Simulation summary

According to r2SCAN+SOC, Li2CuAs (P63/mmc) has a calculated band gap Eg of 0.00 eV. According to HSE06, SrHfSe₃ (P1̄) has a calculated band gap Eg of 1.16 eV. According to HSE06, WPd₃ (I4/mmm) (at 2.5 gigapascals) has a calculated band gap Eg of 0.00 eV. According to optPBE-vdW, ScNiAl (P6̄2m) has a calculated band gap Eg of 0.00 eV. According to HISS+SOC, Hg₄SSe₂Te (I4̄2m) has a calculated band gap Eg of 0.15 eV. According to HISS, L12 Ag₃In ([001]–[110] shear strain: +2.25%) has a calculated band gap Eg of 0.00 eV. At the GGA-PBEsol level, Al₄BSb₅ (Imm2) shows a calculated band gap Eg of 0.39 eV. According to r²SCAN, RuPSe (P2₁/c) (at 3 gigapascals) has a calculated band gap Eg of 0.35 eV. According to rev-vdW-DF2, ZrTiC (P-62m) has a calculated band gap Eg of 0.00 eV. At the r²SCAN level, KAgF₂ (P6₃/mmc) (+3% (112̄0) biaxial strain, out-of-plane dimension fixed) shows a calculated band gap Eg of 2.12 eV. At the r²SCAN level, Zr₃TiO₈ (P4̄3m) (under biaxial strain of +1.6% in the (001) plane) shows a calculated band gap Eg of 3.82 eV. According to HSE06, LaAgAu₃ (Imm2) has a calculated band gap Eg of 0.00 eV.